Simulation summary

transition-state theory on HSE06-D3(BJ)//r2SCAN+rVV10 run on methylated amorphous SiO2 with 2.8 Si-CH3/nm² and 1.4 OH/nm² (model of SiOCH), reaction O-H* + Ru(PhEt)(Et-chd) → O-Ru(PhEt)(Et-chd·H)* (Ru(PhEt)(Et-chd) = (1-ethyl-1,4-cyclohexadiene)(ethylbenzene)ruthenium) at a full inhibitor layer of (dimethylamino)trimethylsilane (bound by SiMe3(NMe2) + H* → SiC3H9* + C2H7N; 0.7 per nm²), lateral cell area 1.45 nm², under 10 Pa of gas (remark: not checked against measurements; a spectator ligand has slipped on or left its metal; crowded by its periodic images; one patch of a glass that a learned potential made; the product can fall back, so it assumes a further step that takes 1 s; the slab may have a lower form; with estimated vibrations) finished: log10 of the net rate per site in s⁻¹ at 150 °C, ignoring competing reactions = -19.8, log10 of the net rate per site in s⁻¹ at 250 °C, ignoring competing reactions = -17.2, log10 of the net rate per site in s⁻¹ at 350 °C, ignoring competing reactions = -16.9
transition-state theory on r2SCAN+rVV10 run on non-crystalline HfO2 with 6.7 surface OH groups per square nanometer, reaction C3H9OSi* + H2O → C3H10OSi + OH* at a full inhibitor layer of hexamethyldisilazane (bound by SiMe3(NHSiMe3) + H* → SiC3H9* + SiC3H11N; 2.5 per nm²), lateral cell area 1.19 nm², under 10 Pa of gas (remark: this method missed its lab check on layers' densities and losses; one patch of a glass that a learned potential made) finished: log10 of the net rate per site in s⁻¹ at 150 °C, ignoring competing reactions = -0.2, log10 of the net rate per site in s⁻¹ at 250 °C, ignoring competing reactions = 0.0, log10 of the net rate per site in s⁻¹ at 350 °C, ignoring competing reactions = 0.1, log10 of the net rate per site in s⁻¹ at 450 °C, ignoring competing reactions = 0.1
transition-state theory on ωB97M-V//r2SCAN+rVV10 run on OH/NH-covered β-Si3N4(0001), with 6.0 OH nm⁻² and 6.0 NH nm⁻², reaction O-H* + Hf(MeCp)2Me(OMe) → O-Hf(MeCp)2(OMe)* + CH4 (Hf(MeCp)2Me(OMe) = methoxo(methyl)bis(methylcyclopentadienyl)hafnium), lateral cell area 1.50 nm², under 10 Pa of gas (remark: r2SCAN+rVV10 missed its lab check on sticking probabilities; a lower path may exist; the slab has a lower form; with estimated vibrations) finished: log10 of the net rate per site in s⁻¹ at 150 °C, ignoring competing reactions = 0.0, log10 of the net rate per site in s⁻¹ at 250 °C, ignoring competing reactions = -0.3, log10 of the net rate per site in s⁻¹ at 350 °C, ignoring competing reactions = -0.5, log10 of the net rate per site in s⁻¹ at 450 °C, ignoring competing reactions = -0.6
transition-state theory on rev-vdW-DF2//r2SCAN+rVV10 run on pristine W(110), reaction MoO2Cl2 → MoO2Cl* + Cl* at a full inhibitor layer of butylphosphonic acid (bound by BuPO3H2 → PC4H10O3* + ½ H2; 5.4 per nm²), lateral cell area 1.48 nm², under 10 Pa of gas (remark: not checked against measurements; a product has no bond to the surface, and might desorb; an inhibitor lifts off the surface, over an unknown barrier; from a constrained structure, not a true saddle; includes a rearrangement of the surface; the adsorbed precursor is ionized, so this holds only at about one per cell; the inhibitors move aside, over an unknown barrier; the product can fall back, so it assumes a further step that takes 1 s; the top may be a constrained point on the way into the layer; with estimated vibrations) finished: log10 of the net rate per site in s⁻¹ at 250 °C, ignoring competing reactions = -9.6, log10 of the net rate per site in s⁻¹ at 400 °C, ignoring competing reactions = -10.6, log10 of the net rate per site in s⁻¹ at 550 °C, ignoring competing reactions = -11.2